Simulation summary

orthorhombic YMg₁₄Fe (Amm2)
functional: r²SCAN
yttrium 4d density of states at the Fermi energy per eV per yttrium atom: 1.60
iron 3d density of states at the Fermi energy per eV per iron atom: 0.85

monoclinic Zr₄Mo₂C₃P₃ (C2/c)
functional: r²SCAN
zirconium 4d density of states at the Fermi energy per eV per zirconium atom: 0.38
molybdenum 4d density of states at the Fermi energy per eV per molybdenum atom: 0.65
carbon 2p density of states at the Fermi energy per eV per carbon atom: 0.067
phosphorus 3p density of states at the Fermi energy per eV per phosphorus atom: 0.086

La2Ir3GaGe4 (P-4m2)
functional: r²SCAN
germanium 4p density of states at the Fermi energy per eV per germanium atom: 0.36

YbNi2Ge2 (I4/mmm)
functional: r²SCAN
ytterbium 5d density of states at the Fermi energy per eV per ytterbium atom: 0.49
ytterbium 4f density of states at the Fermi energy per eV per ytterbium atom: 1.30
nickel 3d density of states at the Fermi energy per eV per nickel atom: 0.77
germanium 4s density of states at the Fermi energy per eV per germanium atom: 0.038
germanium 4p density of states at the Fermi energy per eV per germanium atom: 0.39